DFT results

According to HSE06 hybrid DFT, a (001)-oriented surface of tetragonal CrCu8 (I4/mmm) (3.6 Å thick film) (remark: doubtful: it includes the strain energy of another functional's geometry) has a surface energy σ of 1.37 J/m2.
According to MS-B86bl, Sn_Ni in tetragonal nickel aluminate (I4_1/amd) (substitution level 1/4) (remark: doubtful: it includes the strain energy of another functional's geometry) has a ΔE_sub of -0.01 eV.
At the DFT (PBEsol) level, MoCuAl2 (Cmmm) shows an electronic DOS in a window of about ±0.4 eV centered on the Fermi energy of 0.397 states/eV per atom.
According to HISS, a thin film exposing the (101) face of MgZr2Au3 (film thickness ca. 12 Å, Miller indices {301} referred to the underlying tetragonal lattice) has a calculated energy band gap of 0.00 eV.